DFT results

DFT-r2SCAN predicts that Li<sub>2</sub>CaO<sub>2</sub> [Pnma] has an optical dielectric constant calculated with r2SCAN of 3.31.
the study of a defect (r²SCAN+rVV10, against HSE06's band edges) gives H at an interstitial site in zinc blende boron arsenide a formation energy of the defect with the Fermi level at mid-gap, under growth conditions that favour it of 3.06 eV.
DFT-r2SCAN gives a (210) slab of cubic antiperovskite Ca<sub>3</sub>SnO a γ<sub>surf</sub> of 1.09 J m-2.
r²SCAN+U predicts that Mg<sub>10</sub>Mn<sub>3</sub>O<sub>16</sub> [Pmmm] has a ΔE<sub>f</sub> of -2.70 eV/atom.
r²SCAN+rVV10 gives KInTe2 [I4/mcm] a computed E<sub>g</sub> of 1.31 eV.
DFT-r2SCAN predicts that Cu<sub>8</sub>P<sub>2</sub>S<sub>5</sub> [Cm] has a volume per atom of 15.9 Å3/atom.
DFT-PBEsol gives CaY<sub>4</sub>N<sub>4</sub> [P2/m] a computed E<sub>g</sub> of 0.00 eV.
RPBE predicts that a (0001) slab of Sc<sub>2</sub>Tc<sub>3</sub>Ga [P6<sub>3</sub>/mmc] has a ΔE_N (RPBE) of -0.85 eV, a ΔE_O (RPBE) of -0.90 eV and a nitrogen adsorption energy minus oxygen adsorption energy calculated with the RPBE functional of 0.05 eV.